First-principles data

| Formula | Symmetry | Case | Theory | Remark | Result |
|---|---|---|---|---|---|
| RhSi | Pnma | Br interstitial (Br_i), energetically most favorable site, gaseous Br2 as the Br reservoir | PBEsol on rescaled r2SCAN geometries | not checked against measurements; the lowest interstitial has a host atom off its site, which may take a high barrier to reach; the small cell strains the interstitial, raising its energy | solution energy without ZPE correction 5.66 eV; solution energy with zero-point vibrational energy (ZPVE) evaluated at the r2SCAN level 5.68 eV |
| silicon-rich amorphous SiN:H network in which H makes up 13% of the atoms (Si52N56H16 cell) | - | reaction Si-H + HBr → Si-Br + H2 of one molecule with one Si-H bond, single representative site, d(Si–H) = 1.48 Å, attacked Si coordination: 1 H + 3 N, leaving H coordination: 1 Si | r2SCAN+rVV10 | the glass is a bond-switching model; the molecule splits at another bond first | change in zero-point energy on reaction, from the free gas and the empty glass to the reacted glass and the free by-product -0.10 eV |
| reaction 2/3 ScSi(s) + SiH2I2(g) → 2/3 ScI3(s) + 5/3 Si(s) + H2(g) | - | - | RPBE//rev-vdW-DF2 | not checked against measurements | reaction energy (electronic) -0.98 eV; Gibbs free energy of reaction at 200 °C and 1 bar partial pressure of each gas -0.69 eV; Gibbs free energy of reaction at 300 °C and 1 bar partial pressure of each gas -0.63 eV; Gibbs free energy of reaction at 400 °C and 1 bar partial pressure of each gas -0.58 eV |
| BN | F-43m | interstitial Fe diffusion, path: the lowest for long-range travel, charge 0 | GGA-PBEsol | a rival form or path lies close; not checked against measurements | lowest principal value of the migration dipole tensor, P_saddle − ⟨P_ground⟩ with the ground state averaged over its orientations (positive when it dilates the lattice) -22.1 eV; second-largest eigenvalue of the migration dipole tensor P_sad − ⟨Pgs⟩, ground state averaged over its orientations, positive sign for dilation 8.8 eV; maximum eigenvalue of the elastic dipole difference P_saddle − ⟨Pgs⟩, with ⟨ ⟩ the average over orientations (positive = expansive) 21.2 eV |
| antipolar orthorhombic (Pbca) ZrO2 doped with 3.12 cat.% Zn, charge-compensated by oxygen vacancies on 1.56% of the O sites | - | epitaxial constraint: polar phase (111), biaxial strain -2%, orientation of lowest energy for this phase, 1 SQS, Zr31ZnO63 | r2SCAN+rVV10 | - | cell volume divided by the number of cation sites 33.04 Å³; mean biaxial stress (tension positive) -6.3 GPa |
| amorphous In-Zn oxide (In:Zn = 1:2) | - | O atom (bonded to 1 In and 3 Zn; 3.24 Å from the defect) at interstitial H (charge -1; as a hydroxyl; nearest metals In at 2.5 Å, In at 2.6 Å, In at 2.8 Å, In at 2.9 Å and In at 3.3 Å) | r²SCAN | not checked against measurements; a learned potential made the glass; metals trap two of the electrons, and in HSE06 such forms are almost never as stable as charge +1; includes a lasting rearrangement of the glass; without the cell's charged background, about 0.2 eV higher per unit of positive charge; with the core hole its sign may differ | O 1s XPS binding energy shift (initial-state approximation) referenced to the mean of all O sites in the defect-free film 0.07 eV; ΔEB(O 1s, initial state) with respect to the same site in the defect-free cell 0.09 eV |
| C vacancy near the interface of SiO2 on the polar faces of 4H-SiC (model 3) | - | 0.7 Å into the 4H-SiC from interface 2, the C face, (000-1), of 4H-SiC against SiO2, at a site bonded to 4 Si, Fermi level at the VBM of 4H-SiC, against graphite | r²SCAN | one site in one model; the defect moves or rebonds away from this site; not converged with the cell's size; not checked against measurements | defect formation energy in charge state +2 0.87 eV |
| adsorbate-free RuAl(110) | - | ordered monolayer of the thiol C18H38S (R-SH → RS* + ½ H2, R = octadecyl) | BEEF-vdW on rev-vdW-DF2 geometries | not checked against measurements; r2SCAN+rVV10's magnetism here may be an artefact; a small difference, which magnifies errors | incremental reaction energy per added molecule (3.19 → 3.99 nm⁻², negative if exothermic) -3.0 eV; incremental reaction energy per added molecule (3.99 → 5.32 nm⁻², negative if exothermic) -1.3 eV |
| Al3Cu2 | P-3m1 | freestanding 2.99 nm thick membrane with (0001) surface orientation, made, slab of 30 atomic planes cleaved to leave Al 0.95 Å above the underlying Cu plane on each face, conduction along [1-100] at 300 K | PBEsol on rescaled r2SCAN geometries | not checked against measurements; run without spin, though it may be magnetic | ballistic-limit G/W (chemical potential shift Δμ = -0.2 eV) 21.1 G₀/nm; ballistic-limit G/W (chemical potential shift Δμ = -0.1 eV) 21.9 G₀/nm; ballistic-limit G/W (chemical potential shift Δμ = +0.1 eV) 21.0 G₀/nm; ballistic-limit G/W (chemical potential shift Δμ = +0.2 eV) 20.3 G₀/nm |
| hydroxylated wurtzite ZnO(0001) (5.6 bridging OH/nm²) | - | C atom (in C2H5OZn; bonded to 3 H and C) of the adsorbed product of the step O-ZnEt* + H2O2 → O-Zn(OEt)* + H2O (earlier: ZnEt2 binds at O-H and loses Et as C2H6), adsorption density 0.92 nm⁻² | HSE06 ΔSCF on r2SCAN+rVV10 geometries | not checked against measurements; the slab has an unscreened polarization field; the product may have lower forms | core-level C 1s binding-energy shift relative to C bonded to 3 H and C in gaseous ZnEt2 -2.14 eV |
| AlN | - | Li-Hf pair (LiAl–HfAl), charge 0, spin 1/2, about C1 symmetry, nucleus: N with 4 Al at 1.88 to 1.90 Å, 2.91 Å from the atom with the most spin | HSE | the sign means little, as η is near 1 | quadrupolar coupling constant CQ for nitrogen-14 0.11 MHz; asymmetry parameter η 0.97 |
| non-crystalline In-Ga oxide of metal composition In:Ga = 2:1 | - | O atom (bonded to 3 In and 1 Ga at 1.88 to 2.30 Å), defect-free, melt-quenched sample 5 | LAK on r2SCAN geometries | such values missed their lab check; a learned potential made the glass | ¹⁷O quadrupolar coupling constant C_Q 1.94 MHz |